compound, space group, method, result
tetragonal Hf5Rh4Cu, P4/mmm, DFT-r2SCAN, Hf 5d electron count per atom (filled states) 2.9; barycentre of the filled part of the Hf 5d band referenced to the Fermi energy -3.05 eV; Rh 4d electron count per atom (filled states) 8.3; barycentre of the filled part of the Rh 4d band referenced to the Fermi energy -3.43 eV; Cu 3d electron count per atom (filled states) 9.6; barycentre of the filled part of the Cu 3d band referenced to the Fermi energy -3.48 eV
tetragonal LaZr3, P4/mmm, DFT-r2SCAN, La 5d electron count per atom (filled states) 2.6; barycentre of the filled part of the La 5d band referenced to the Fermi energy -1.26 eV; La 4f electron count per atom (filled states) 0.2; barycentre of the filled part of the La 4f band referenced to the Fermi energy -0.68 eV; Zr 4d electron count per atom (filled states) 3.0; barycentre of the filled part of the Zr 4d band referenced to the Fermi energy -1.32 eV
hexagonal Nb4SnC2N, P-6m2, DFT-r2SCAN, Nb 4d electron count per atom (filled states) 3.7; barycentre of the filled part of the Nb 4d band referenced to the Fermi energy -3.60 eV; Sn 5s electron count per atom (filled states) 1.4; barycentre of the filled part of the Sn 5s band referenced to the Fermi energy -8.04 eV; Sn 5p electron count per atom (filled states) 2.6; barycentre of the filled part of the Sn 5p band referenced to the Fermi energy -3.94 eV
monoclinic La2IrZnIn, P2_1/m, DFT-r2SCAN, Zn 3d electron count per atom (filled states) 9.9; barycentre of the filled part of the Zn 3d band referenced to the Fermi energy -7.23 eV; In 5s electron count per atom (filled states) 1.3; barycentre of the filled part of the In 5s band referenced to the Fermi energy -5.40 eV; In 5p electron count per atom (filled states) 2.6; barycentre of the filled part of the In 5p band referenced to the Fermi energy -1.55 eV
tetragonal SrBiPaO2, I4mm, DFT-r2SCAN, Pa 5f electron count per atom (filled states) 1.6; normalized first moment of the occupied Pa 5f projected density of states about the VBM -2.90 eV; O 2p electron count per atom (filled states) 4.7; normalized first moment of the occupied O 2p projected density of states about the VBM -5.46 eV
La4ScTe5, I4/mmm, r2SCAN+rVV10, La 5d electron count per atom (filled states) 2.3; La 4f electron count per atom (filled states) 0.2; barycentre of the filled part of the La 4f band referenced to the Fermi energy -2.00 eV; Sc 3d electron count per atom (filled states) 1.8; barycentre of the filled part of the Sc 3d band referenced to the Fermi energy -2.44 eV; Te 5s electron count per atom (filled states) 1.6
hexagonal Hf3Ti2As3, P6_3/mcm, DFT-r2SCAN, Hf 5d electron count per atom (filled states) 3.2; barycentre of the filled part of the Hf 5d band referenced to the Fermi energy -2.83 eV; Ti 3d electron count per atom (filled states) 3.1; barycentre of the filled part of the Ti 3d band referenced to the Fermi energy -1.91 eV; As 4s electron count per atom (filled states) 1.5; barycentre of the filled part of the As 4s band referenced to the Fermi energy -12.59 eV
orthorhombic LaVO3, Imma, r2SCAN+U, O 2p electron count per atom (filled states) 4.9; normalized first moment of the occupied O 2p projected density of states about the VBM -4.23 eV
orthorhombic Y2SnSb, Cmcm, r2SCAN+rVV10, Y 4d electron count per atom (filled states) 2.1; Sn 5s electron count per atom (filled states) 1.4; barycentre of the filled part of the Sn 5s band referenced to the Fermi energy -7.56 eV; Sn 5p electron count per atom (filled states) 2.9; barycentre of the filled part of the Sn 5p band referenced to the Fermi energy -2.38 eV; Sb 5s electron count per atom (filled states) 1.5
tetragonal Y3Si6N11, P4bm, DFT-r2SCAN, Y 4d electron count per atom (filled states) 1.3; normalized first moment of the occupied Y 4d projected density of states about the VBM -2.68 eV; Si 3p electron count per atom (filled states) 1.1; normalized first moment of the occupied Si 3p projected density of states about the VBM -4.94 eV; N 2p electron count per atom (filled states) 4.5; normalized first moment of the occupied N 2p projected density of states about the VBM -3.17 eV
monoclinic Sr2LaPuO6, P2_1/c, r2SCAN+U, La 5d electron count per atom (filled states) 1.2; normalized first moment of the occupied La 5d projected density of states about the VBM -2.49 eV; La 4f electron count per atom (filled states) 0.3; normalized first moment of the occupied La 4f projected density of states about the VBM -1.53 eV; Pu 6d electron count per atom (filled states) 1.6; normalized first moment of the occupied Pu 6d projected density of states about the VBM -2.92 eV
monoclinic Fr5BrF4, C2/m, r2SCAN+rVV10, Br 4p electron count per atom (filled states) 5.8; normalized first moment of the occupied Br 4p projected density of states about the VBM -0.36 eV; F 2p electron count per atom (filled states) 5.8; normalized first moment of the occupied F 2p projected density of states about the VBM -1.21 eV
K4ThPu3S8, R-3m, r2SCAN+rVV10, Pu 5f electron count per atom (filled states) 5.5; barycentre of the filled part of the Pu 5f band referenced to the Fermi energy -0.98 eV; S 3p electron count per atom (filled states) 4.7; barycentre of the filled part of the S 3p band referenced to the Fermi energy -3.89 eV
TiFeNiPt, Pmmm, DFT-r2SCAN, Pt 5d electron count per atom (filled states) 8.9; barycentre of the filled part of the Pt 5d band referenced to the Fermi energy -4.55 eV
trigonal LaPaPt2Ge2, P-3m1, DFT-r2SCAN, La 5d electron count per atom (filled states) 2.0; barycentre of the filled part of the La 5d band referenced to the Fermi energy -2.51 eV; La 4f electron count per atom (filled states) 0.2; barycentre of the filled part of the La 4f band referenced to the Fermi energy -1.59 eV; Pa 6d electron count per atom (filled states) 2.9; barycentre of the filled part of the Pa 6d band referenced to the Fermi energy -3.40 eV
tetragonal Cu2PdGeS4, I-42m, DFT-r2SCAN, Cu 3d electron count per atom (filled states) 9.6; barycentre of the filled part of the Cu 3d band referenced to the Fermi energy -2.40 eV; Pd 4d electron count per atom (filled states) 9.1; barycentre of the filled part of the Pd 4d band referenced to the Fermi energy -2.53 eV; Ge 4s electron count per atom (filled states) 1.3; barycentre of the filled part of the Ge 4s band referenced to the Fermi energy -10.70 eV